CdTe(110)/SiGe(110) heterojunction by r²SCAN+rVV10 with HSE06 band edges => VBM of CdTe relative to SiGe -0.87 eV, CBM of CdTe relative to SiGe -0.59 eV